* tetragonal Rh2RbP2 (I4/mmm): PBEsol line resistivity at 8 nm linewidth and 300 K (square cross-section) 27.9 μΩ-cm
* rhombohedral ZrHfB2O (R3m): PBEsol line resistivity at 8 nm linewidth and 300 K (square cross-section) 25.5 μΩ-cm
* TiNb2B2 (P4/mbm): PBEsol line resistivity at 8 nm linewidth and 300 K (square cross-section) 30.0 μΩ-cm
* cubic Mg2LaCa (Fm-3m): PBEsol line resistivity at 8 nm linewidth and 300 K (square cross-section) 61.2 μΩ-cm
* trigonal Sn2CuNi (P-3m1): PBEsol line resistivity at 8 nm linewidth and 300 K (square cross-section) 16.1 μΩ-cm
* cubic In2Pt (Fm-3m): PBEsol line resistivity at 8 nm linewidth and 300 K (square cross-section) 16.9 μΩ-cm
* L12 Al3Hf (Pm-3m): PBEsol line resistivity at 8 nm linewidth and 300 K (square cross-section) 18.2 μΩ-cm
* orthorhombic CuS (Amm2): PBEsol line resistivity at 8 nm linewidth and 300 K (square cross-section) 31.4 μΩ-cm
* tetragonal MoGeSi (P4/nmm): PBEsol line resistivity at 8 nm linewidth and 300 K (square cross-section) 29.8 μΩ-cm
* rhombohedral PtSrBa (R3m): PBEsol line resistivity at 8 nm linewidth and 300 K (square cross-section) 73.5 μΩ-cm
* rock-salt ZrC (Fm-3m): PBEsol line resistivity at 8 nm linewidth and 300 K (square cross-section) 44.0 μΩ-cm
* orthorhombic Ga2PdY (Cmcm): PBEsol line resistivity at 8 nm linewidth and 300 K (square cross-section) 38.7 μΩ-cm
* hexagonal PdSrSb (P-6m2): PBEsol line resistivity at 8 nm linewidth and 300 K (square cross-section) 27.3 μΩ-cm
* NaLiPd2 (P-6m2): PBEsol line resistivity at 8 nm linewidth and 300 K (square cross-section) 9.1 μΩ-cm
* tetragonal SnCd2K2As (P4mm): PBEsol line resistivity at 8 nm linewidth and 300 K (square cross-section) 25.9 μΩ-cm
* hexagonal Zn2Pd3Sr (P6/mmm): PBEsol line resistivity at 8 nm linewidth and 300 K (square cross-section) 8.9 μΩ-cm